First-principles data

1. Ag1 Ga1 Mg2 S2 Se2 (Fmm2): HSE06 hybrid DFT calculated band gap 2.9 eV
2. Cu1 V3 (Cmmm): DFT-LDA calculated band gap 0.0 eV